Compound & Symmetry & Case & Theory & Remark & Result & observed \\
\hline
HfTiO4 & P2/c & - & DFT-LDA & - & computed energy band gap 2.79 eV & HfTiO4 (orthorhombic, Pbcn): optical gap = 3.42 eV (film, annealed, indirect allowed transition, XPS Hf:Ti 0.38:0.62, optical absorption) \\
triclinic BeZnSi$_{2}$Sb$_{3}$P & P1, no. 1 & - & PET-OMat-S (machine-learned potential) & - & E$_{f}$ -0.01 eV per atom & - \\
HfPb2GeO8 & Cmm2 & - & DFT-LDA & doubtful: the gap is so narrow that the bands may be inverted & average electron effective mass 0.18 m_0 & - \\
orthorhombic CaAlGa$_{2}$ & Cmcm, no. 63 & - & r2SCAN meta-GGA & - & E$_{f}$ -0.38 eV per atom & - \\
β-zirconium monosilicide & Cmcm, no. 63 & uniaxially strained by +1.2% along [010] & HLE17 & - & DOS within ~0.2 eV of E$_{F}$ 0.307 states/eV per atom; average Fermi velocity 4.552 10⁵ m/s & - \\
tetragonal LaTi$_{2}$AlC & P4/mmm, no. 123 & - & WC & doubtful: it includes the strain energy of another functional's geometry & E$_{f}$ -0.15 eV per atom & - \\
ZnSnO3 & Amm2 & on the lattice of ZnGeO3 & DFT (PBEsol) & without LO-TO splitting & highest optical phonon frequency at Γ 829 1/cm & - \\
monoclinic Ta$_{2}$CrTiMn$_{2}$ & C2/m, no. 12 & - & PBEsol+SOC & - & net magnetic moment μ 0.23 μ_B/atom & - \\
rhombohedral ordered Sn$_{0.4}$Ge$_{0.6}$ & R3m, no. 160 & - & optB88-vdW & doubtful: it includes the strain energy of another functional's geometry & E$_{f}$ 0.05 eV per atom & - \\
tetragonal Ta$_{2}$Ru & I4/mmm, no. 139 & - & DFT (PBEsol) & - & electron-phonon resistivity at 300 K 51.7 μΩ cm & - \\
monoclinic KHS (potassium sulfhydrate) & P2$_{1}$/m, no. 11 & (001) in-plane biaxial strain of +1.2% & PET-OMAD-S (machine-learned potential) & - & strain energy E$_{s}$ 0.716 meV atom⁻¹; half-trace of the in-plane stress tensor (compression negative) 0.419 GPa & - \\
trigonal Sr$_{3}$Ag$_{2}$Cu$_{2}$P$_{4}$ & P-3m1, no. 164 & - & AM05 & - & DOS within ~0.4 eV of E$_{F}$ 0.383 states/eV per atom & - \\